With r2SCAN+rVV10, we obtain for Cs₃MgCd₂Cl₉ (P3̄m1) a ΔE_hull of 4 meV per atom, a cohesive energy (E_coh) of 3.26 eV/atom and a ρ_calc of 3.90 g/cm^3.